DFT results

compound & space group & theory & result \\
\hline
RbLi2CeBr6 & R-3 & r²SCAN+U & occupied Br 4p band center relative to the valence band maximum -2.37 eV \\
Ba2AsS3Br & Pnma & r²SCAN+rVV10 & occupied S 3p band center relative to the valence band maximum -1.76 eV; occupation n_4p per Br atom 5.8; occupied Br 4p band center relative to the valence band maximum -2.45 eV \\
HgLuRbTe3 & Cmcm & r²SCAN+rVV10 & occupied Hg 5d band center relative to the valence band maximum -7.29 eV; occupation n_5s per Te atom 1.8; occupied Te 5s band center relative to the valence band maximum -10.88 eV; occupation n_5p per Te atom 4.8; occupied Te 5p band center relative to the valence band maximum -2.13 eV \\
CuYBaTe3 & Cmcm & r²SCAN+rVV10 & occupied Te 5s band center relative to the valence band maximum -10.97 eV; occupation n_5p per Te atom 4.9; occupied Te 5p band center relative to the valence band maximum -2.60 eV \\